First-principles data

compound & symmetry & system & functional & remark & result & expt. \\
\hline
WMoTe4 & P-3m1 & +1.6% biaxial strain in the (0001) plane, other dimensions held & rev-vdW-DF2 & doubtful & mean electron effective mass 0.79 m_e & - \\
calcite-type aluminium orthoborate & - & (0001) biaxial strain, ε = +3% & HSE06@PBE & - & computed smallest direct gap 7.767 eV & - \\
OS5Y4 & Cm & fixed La4S5O cell & PBE & - & mean distance to the nearest neighbour 2.626 Å; mean distance from the Y site to its first shell of neighbours 2.824 Å & - \\
Zr2TiSnS8 & C2/m & C2/m order with 33% unlike pairs & PBEsol & doubtful: it includes the strain energy of another functional's geometry & energy relative to the C2/m order with 67% unlike pairs -21.25 meV/atom & - \\
ZrHf2TaSi8 & C222 & - & PBE & - & formation energy -0.5 eV/atom & - \\
Ca2Hg3Sn & R-3m & - & PBE+D3(BJ) & - & formation energy -0.4 eV/atom & - \\
PbSb2O6 & R-3m & at 1.5 GPa & PBE & - & lattice constant a 10.53 Å; lattice constant c 11.24 Å; density 7.567 g/cm³; mean distance to the nearest neighbour 2.061 Å; shortest distance from Pb to its first shell of neighbours 2.418 Å; longest distance from Pb to its first shell of neighbours 2.823 Å & - \\
Ba2O9SrTi3 & Cmmm & under uniaxial strain of -0.75% in the [001] direction & MACE-MPA-0+D3(BJ) (machine-learned potential) & - & volume 13 Å³/atom & - \\
Al2SbF & P-6m2 & - & LDA & - & volume 19 Å³/atom & - \\
cubic perovskite strontium cobaltate & - & (001) biaxial strain, ε = -1% & PBE & - & density of states within about 0.2 eV of the Fermi level 0.638 states/eV per atom; spin polarisation near the Fermi level -74.99 %; largest spin moment on one atom 1.899 μB & unstrained SrCoO3 (cubic perovskite, Pm-3m): ordered moment 2.1 μB (polycrystal, for Co, electrochemical synthesis) \\
HfI8Ti & P2 & - & SevenNet-l3i5+D3(BJ) (machine-learned potential) & - & shear modulus (Hill average) 6.52 GPa; Young's modulus (Hill average) 16.67 GPa; Poisson's ratio (Hill average) 0.278 & - \\
elemental phosphorus (P) & Cmce & (010) biaxial strain, ε = +0.8% & PBE+D4 & - & computed band gap 0.0 eV & unstrained P (black phosphorus, Cmce): band gap 0.3 eV (direct) \\
HfSi2Ti & Pmmm & - & r2SCAN & - & formation energy -0.5 eV/atom & - \\
wurtzite lithium fluoride & - & +2% biaxial strain parallel to (11-20), zero out-of-plane strain & GW (G0W0@PBE) & - & computed band gap 11.8 eV & unstrained LiF (Fm-3m): band gap 13.6 eV (direct) \\
zirconium(IV) silicate (ZrSiO4) & I41/amd & - & r2SCAN & - & lowest optical phonon at the zone centre (negative if imaginary) 138.7 cm⁻¹; mean electronic relative permittivity 3.877; long-wavelength refractive index (mean over directions) 1.969; birefringence (extraordinary less ordinary index) 0.052 & electronic permittivity 3.84 (zircon, at optical frequencies, approximate), refractive index 1.92 (zircon, visible light), size of the birefringence 0.059 (zircon, at 589 nm) \\
FePtSr & Imma & under uniaxial strain of +2.4% in the [100] direction & PBE & - & density of states within about 0.2 eV of the Fermi level 0.796 states/eV per atom; spin polarisation near the Fermi level -54.37 %; largest spin moment on one atom 2.680 μB & - \\